Simulation summary

compound	space group	system	theory	remark	result
Hf$_{6}$CoZn$_{2}$	P$\bar{6}$2m	substitutional Nb impurity at the Hf site (13-fold site), 16.7% Nb substitution	PBEsol	-	mean density of states in a window of roughly ±0.4 eV centred on E$_{F}$ 1.061 states/eV per atom
CoPt$_{3}$Cu$_{3}$Ni	C2	-	PBEsol	doubtful: it relaxed to a cell whose proportions differ from the given one's by over 8%	mean density of states in a window of roughly ±0.4 eV centred on E$_{F}$ 1.015 states/eV per atom; spin polarisation in the vicinity of the Fermi level -47.09 %; maximum atom-resolved spin moment 1.836 Bohr magnetons; ΔH$_{mix}$ relative to CoPt$_{3}$Ni$_{4}$ (Imm2) and CoPt$_{3}$Cu$_{4}$ (Imm2) -1.670 meV atom⁻¹
SrCaPt8B2	P-31m	neutral Pt vacancy (13-fold site), 36-atom cell	HSEsol	-	mean density of states in a window of roughly ±0.4 eV centred on E$_{F}$ 0.327 states/eV per atom
Zr$_{3}$Nb$_{2}$CN$_{4}$	Cm	substitutional Ti impurity at the Nb site (next to 3 C and 3 N), 1 of 6 replaced	HSE06	-	mean density of states in a window of roughly ±0.4 eV centred on E$_{F}$ 0.290 states/eV per atom
Ca$_{2}$Ni$_{4}$CuGe$_{3}$	P$\bar{4}$m2	neutral vacant Ni site (site 1 of 3), calculated in a cell of 30 atoms	HSE06	-	mean density of states in a window of roughly ±0.4 eV centred on E$_{F}$ 0.447 states/eV per atom
Nb2WAlC2	P3m1	-	HSE12s	-	mean density of states in a window of roughly ±0.4 eV centred on E$_{F}$ 0.357 states/eV per atom
AlB2-type VB$_{2}$	P6/mmm	substitutional Te impurity at the B site, 2.08% Te substitution	PBEsol	-	mean density of states in a window of roughly ±0.4 eV centred on E$_{F}$ 0.447 states/eV per atom
AuSn	Pnma	-	r²SCAN	-	mean density of states in a window of roughly ±0.4 eV centred on E$_{F}$ 0.405 states/eV per atom